Calculated properties

* BeHgMg<sub>2</sub>S<sub>4</sub> (beryllium mercury magnesium sulfide) (R3m): r2SCAN+rVV10+SOC volume per atom 21.0 A^3/atom
* bixbyite indium oxide (Ia-3): HSE06 hybrid DFT calculated energy band gap 2.61 eV; vs experimental value: band gap 2.75 eV (bixbyite, indirect)
* NaAuGeSe<sub>2</sub> (P2/c): r2SCAN meta-GGA formation enthalpy -0.46 eV per atom
* Ru<sub>2</sub>Ni intermetallic (C2/c): PET-OMat-S (machine-learned potential) formation enthalpy 0.05 eV per atom
* ScHf<sub>3</sub>Zr<sub>2</sub> intermetallic (P-62m): DFT (PBEsol) formation enthalpy -0.02 eV per atom
* zinc blende ZnO, uniaxially strained by +1.2% along [001]: PBEsol0 wavenumber of the lowest-lying optical phonon at the Brillouin zone centre (negative if imaginary) 403.1 cm⁻¹
* SrMg<sub>2</sub>Sb<sub>2</sub>O<sub>8</sub> (R-3): r2SCAN meta-GGA volume per atom 13.3 A^3/atom
* Ag2In2SeSTe2 (P1): DFT-LDA formation enthalpy -0.31 eV per atom
* WP<sub>4</sub> (tungsten phosphide) (C2/c): PET-MAD-S 1.6 (machine-learned potential) volume per atom 16.3 A^3/atom
* ZnAl3 (Cmmm): r2SCAN+SOC density of electronic states g(E) within roughly 0.2 eV on either side of the Fermi level 0.307 states/eV per atom, mean magnitude of the group velocity on the Fermi surface 12.65 10⁵ m/s
* TaNb<sub>3</sub>C<sub>3</sub> (tantalum niobium carbide) (R3m): HSE06 hybrid DFT formation enthalpy -0.70 eV per atom
* Pd<sub>3</sub>Ag intermetallic (Cmmm): EAM (force field) volume per atom 15.2 A^3/atom